Calculated properties

Crystal  Case  Functional  Remark  Initial-state O 1s binding-energy shift caused by the defect (one atom 4.0 Å from the defect's centre) [eV]
a-Al2O3-coated a-SiO2  O vacancy with added 2 H (charge 0; 1.3 Å into the amorphous Al2O3 from the interface; nearest its centre are H at 0.8 Å, H at 1.2 Å and Al at 1.5 Å) in a stack  PBEsol on HSE06 geometries  atoms' shifts narrowly missed their lab check; one small model of the interface  -0.02